Compound & Symmetry & Case & Functional & Remark & Result \\
\hline
short-circuited Ru(0001)/Hf$_{0.5}$Zr$_{0.5}$O$_2$(111)/Ru(0001) capacitor with a polar Pca2_1 film & - & 6 cation planes thick, ordered alloy, hcp Ru strained to fit the film, abrupt single-domain model, polarization counted from cubic fluorite, with Zn in place of all the outermost cations and 1 O removed for each outermost cation at its top interface, polarized toward the top interface & r2SCAN+rVV10 & not checked against measurements & out-of-plane polarization in the film's middle as a share of the bulk's 128 % \\
aluminium nitride (AlN) & - & interstitial H atom next to substitutional Zn on the Al site, total magnetic moment 0 μB for q = 0 and 1 μB for q = -1, metastable configuration at q = 0 & HSE06 & one charge is never the lowest (negative U); one vibration describes it poorly; from an extrapolated curve; such barriers missed their lab check, and real ones can be far lower & classical capture barrier from the configuration-coordinate curves (electron capture at charge 0) 0.94 eV; Marcus capture barrier (electron capture at charge 0) 0.78 eV \\
hydroxylated ($\bar{1}$11) surface of monoclinic HfO$_2$ with 2.3 terminal OH/nm² and 2.3 bridging OH/nm² & - & band of the bend of OH bonded to Hf and In (the higher in wavenumber of 2 such; one mode per cell) at the reacting site after the step O-H* + InMe3 → O-InMe2* + CH4, cell area 1.3 nm² & r2SCAN+rVV10 & not checked against measurements; noisy force constants; the product may have lower forms & infrared intensity (per cell, field normal to the surface) 53 km/mol \\
LaF3(0001) & - & ligand transfer F* + SiBr(CH3)3 → Br* + SiF(CH3)3, which hands Br to a top La atom (originally bonded to 9 F), 1.33 nm² cell & HSE06-D3(BJ)//r2SCAN+rVV10 & not checked against measurements; includes a rearrangement after desorption & desorption energy of the gaseous product -0.23 eV \\
amorphous phase of In-Ga-Zn-O with 1:1:2 cation stoichiometry & - & Zn atom (bonded to 4 O; 3.56 Å from the defect) at an O vacancy holding two H (charge +2; as one H on metal and a hydroxyl; the missing O was bonded to 1 In, 1 Ga and 2 Zn; nearest metals Zn at 2.0 Å, Zn at 2.0 Å, In at 2.2 Å, Ga at 2.4 Å and Zn at 3.4 Å) & r2SCAN & not checked against measurements; a learned potential made the glass; without the cell's charged background, about 0.2 eV higher per unit of positive charge; with the core hole its sign may differ & initial-state Zn 1s binding-energy shift (relative to its element's mean in the defect-free film) -0.12 eV; initial-state Zn 1s binding-energy shift (relative to the same atom without the defect) 0.04 eV \\
BiSbTe$_3$ & P2/m & substitutional Li on the Bi site, ordered alloy, under the most favorable growth conditions for the defect, Δμ_Li = -1.77 eV and Δμ_Bi = -0.67 eV relative to the elemental phases & r2SCAN+rVV10 with HSE06 band edges + a hydrogenic model with r2SCAN's band mass & an unsure finite-size correction; not checked against measurements & formation energy with Fermi level at valence band top (charge 0) 0.56 eV; formation energy with Fermi level at valence band top (charge -1) 0.56 eV \\
amorphous oxide of In and Zn in the atomic ratio 1:5 & - & O atom (bonded to 1 In and 3 Zn; 2.73 Å from the defect) (the lower in coupling of 2 such) at interstitial H (charge -1; as H on metal; nearest metals Zn at 1.6 Å, Zn at 1.9 Å, Zn at 2.1 Å, Zn at 3.0 Å and Zn at 3.1 Å) & LAK on r2SCAN geometries & such values missed their lab check; a learned potential made the glass; usually not the lowest form at this charge & quadrupole coupling C_Q of ¹⁷O 1.92 MHz \\
alpha-beryllium monoxide & - & interstitial Li atom, in the lowest-energy configuration along its migration path & PBEsol & not checked against measurements & lowest principal value of the elastic dipole (positive if it expands the crystal) (charge +1, Fermi level at the valence band top) 5.7 eV; middle principal value of the elastic dipole (positive if it expands the crystal) (charge +1, Fermi level at the valence band top) 5.7 eV; highest principal value of the elastic dipole (positive if it expands the crystal) (charge +1, Fermi level at the valence band top) 9.9 eV \\
reaction Pt(CH3)3(Cp)* → Pt(CH2)(CH3)2(Cp)* + H* on Si-terminated PtSi(011) (axes b < a < c) precovered with 5.7 I per nm² & - & surface cell area 1.58 nm² & rev-vdW-DF2 & this method missed its lab check on clean surfaces' barriers; the surface itself rearranges & activation barrier from the adsorbed reactant 2.35 eV \\
hydroxylated anatase TiO2(001), with 4.7 terminal OH per nm² & - & reaction O-Ti(OEt)3* + H2O → O-Ti(OH)(OEt)2* + EtOH (co-reactant's ligand exchange; following O-H* + Ti(OEt)4 → O-Ti(OEt)3* + EtOH; the grafted Ti is bonded to one O and one OH of the surface), 1.28 nm² cell & transition-state theory on rev-vdW-DF2//r2SCAN+rVV10 & r2SCAN+rVV10 missed its lab check on barriers; the products lie above the transition state & log10 of the rate of crossing the barrier in s⁻¹ (from the gas at 1 Torr, per free site, 100 °C) 0.2; log10 of the rate of crossing the barrier in s⁻¹ (from the gas at 1 Torr, per free site, 200 °C) 0.5; log10 of the rate of crossing the barrier in s⁻¹ (from the gas at 1 Torr, per free site, 300 °C) 0.7; log10 of the rate of crossing the barrier in s⁻¹ (from the gas at 1 Torr, per free site, 400 °C) 0.8; log10 of the rate constant of crossing the barrier in s⁻¹ (from the adsorbed state, 100 °C) 6.6; log10 of the rate constant of crossing the barrier in s⁻¹ (from the adsorbed state, 200 °C) 8.0 \\
thermal (plasma-free) ALD of W on W(110), WOCl4 + (CH3)2NNH2 chemistry & - & doses: 10 Pa for 2 s then 100 Pa for 10 s, with 5 s purges & a mean-field microkinetic model on r2SCAN+rVV10//rev-vdW-DF2 (worse than guessing on published processes) & this model missed its lab check; no growth of W, with solid WCl2 favoured; that may be false, as this functional puts deposition too far uphill & net W growth per cycle (300 °C) 0.00 atoms/nm² \\
alpha-aluminum(III) oxide & - & substitutional Pd on the Al site, charge 0, spin 1/2, about C1 symmetry, nucleus: Al with 6 O at 1.85 to 1.98 Å, 2.81 Å from the atom with the most spin & HSE06 & - & quadrupole coupling eQVzz/h of ²⁷Al 1.57 MHz; field-gradient asymmetry η 0.82; net spin on the atom (in its Voronoi cell) -0.002 electrons; net s spin on the atom (in its PAW sphere) -0.001 electrons; net p spin on the atom (in its PAW sphere) -0.001 electrons; net d spin on the atom (in its PAW sphere) -0.001 electrons \\
rhombohedral BaTiO3 & R3m & interstitial P & DD-RSH-CAM & a lower state may be missing; an unsure finite-size correction; this method missed its lab check & transition level above valence band (+5/+3) 2.50 eV; transition level below conduction band (+5/+3) 2.69 eV \\
amorphous oxide of In and Ga in the atomic ratio 1:2 & - & Ga atom (neighbours O at 1.86, 1.91, 2.10 and 2.22 Å; H at 1.55 Å; nearest metal Ga at 2.90 Å; 1.55 Å from the defect) at an O vacancy holding two H (charge +2; as one H on metal and a hydroxyl; the missing O was bonded to 2 In and 1 Ga; nearest metals Ga at 1.9 Å, In at 2.7 Å, Ga at 3.0 Å, Ga at 3.2 Å and In at 3.4 Å) & r2SCAN ΔSCF & not checked against measurements; a learned potential made the glass; without the cell's charged background, about 0.2 eV higher per unit of positive charge & core-level Ga 2p binding-energy shift (relative to its element's mean in the defect-free film) 0.16 eV \\
α-quartz GeO2 & P3121 & Hf on Ge's site next to a vacancy of O, charge +1, spin 1/2, about C1 symmetry, nucleus: O with 2 Ge at 1.74 to 1.78 Å, 1.78 Å from the atom with the most spin & DD-PBE0 on HSE06 geometries & this charge is never the stable one & isotropic ¹⁷O hyperfine coupling a -31.4 MHz; axial ¹⁷O hyperfine coupling b (A∥ = a + 2b) -21.6 MHz; quadrupole coupling eQVzz/h of ¹⁷O -6.89 MHz; net spin on the atom (in its Voronoi cell) 0.119 electrons \\
CuAl2 & I4/mcm & randomly placed Co atoms on Cu sites, 11.9 per 100 lattice sites, or 36% of the Cu sites, atoms at rest, averaged over directions & PBEsol + Kubo-Greenwood & - & residual resistivity 21.6 μΩ cm; residual resistivity per defect concentration 1.8 μΩ cm per % of sites \\
heavily doped AlAs (F-43m) with 3.12% substitution of Al by Si ([Si] = 6.8×10²⁰ cm⁻³) & - & without spin-orbit coupling, periodic arrangement of neutral dopant atoms, undoped bulk r2SCAN cell dimensions & TASK on r2SCAN geometries & not checked against measurements & number of free electrons per dopant 1 \\
monoclinic gallium sesquioxide & - & substitutional Fe on the Ga site next to substitutional Be on the Ga site, most stable geometry for each charge state & DD-r2SCAN & the supercell may bias an open shell's anisotropy; not checked against measurements & slope of the formation energy with tensile biaxial strain in the (001) plane (charge -1, Fermi level at the valence band top) 70 meV/%; slope of the formation energy with tensile strain under uniaxial stress along [100] (charge -1, Fermi level at the valence band top) 1 meV/% \\
H-terminated Si(100)-(2×1) (one H per dimer atom) & - & band of the C-C stretch of CH2 bonded to C and Si (mixed with the rock of CH3 bonded to C; C-C stretch of CH3 bonded to C; one mode per cell) at the reacting site after the step Si-H* + Si(nPr)(OMe)3 → Si-Si(nPr)(OMe)2* + MeOH, cell area 1.2 nm² & r2SCAN+rVV10 & not checked against measurements; the product may have lower forms & infrared intensity (per cell, field normal to the surface) 1.4 km/mol \\
gallium interstitial near the heterointerface of an amorphous HfO$_2$ film on amorphous In$_3$GaZn$_2$O$_8$ & - & 3.5 Å into the amorphous HfO2 from interface 1, bonded to 5 O at charge +3, bonded to 1 Hf + 3 O at charge +1 & HSE06 & one site in one model & net spin moment (charge state +3) 0.00 μB; length of the Ga atom's shortest bond, to O (charge state +3) 1.886 Å; intrinsic atomic orbital (IAO) charge of the Ga atom (charge state +3) 0.99 e \\
amorphous phase of In-Ga-Zn-O with 1:2:1 cation stoichiometry & - & In atom (with a share of the trapped electrons; neighbours O at 2.12 and 2.40 Å; nearest metal Zn at 3.06 Å; 2.96 Å from the defect) at interstitial H (charge -1; as a hydroxyl; nearest metals Ga at 2.4 Å, Zn at 2.6 Å, In at 3.0 Å, Ga at 3.1 Å and Ga at 3.5 Å) & r2SCAN & not checked against measurements; a learned potential made the glass; it may ionize in a larger cell; metals trap two of the electrons, and in HSE06 such forms are almost never as stable as charge +1; without the cell's charged background, about 0.2 eV higher per unit of positive charge; with the core hole its sign may differ & initial-state In 1s binding-energy shift (relative to its element's mean in the defect-free film) -0.04 eV; initial-state In 1s binding-energy shift (relative to the same atom without the defect) -0.48 eV \\
gaseous InBr3(NCMe) & - & name: (acetonitrile)tribromoindium & binary-encounter-Bethe (BEB) theory on Hartree-Fock orbitals with an ωB97M-V threshold & this method missed its lab check & peak total electron-impact ionization cross section 21.7 Å² \\
CaF2 & Fm-3m & Rh on Ca's site & r2SCAN & the spin is unsure & unpaired electrons (charge -3) 0.0; unpaired electrons (charge -5) 0.0; local moment on the Rh atom (charge +2, in its PAW sphere) 0.78 μB; local moment on the Rh atom (charge 0, in its PAW sphere) 2.63 μB; local moment on the Rh atom (charge -1, in its PAW sphere) 1.87 μB; local moment on the Rh atom (charge -2, in its PAW sphere) 1.10 μB \\
Ni$_2$Al$_3$ & P$\bar{3}$m1 & Ni vacancy next to an interstitial Ti atom, in a hole beside the vacant site & r2SCAN + defect scattering theory & not checked against measurements & residual resistivity in the dilute limit (averaged over directions) 37.0 μΩ cm per at.%; residual resistivity in the dilute limit (along a) 29.3 μΩ cm per at.%; residual resistivity in the dilute limit (along c) 52.4 μΩ cm per at.% \\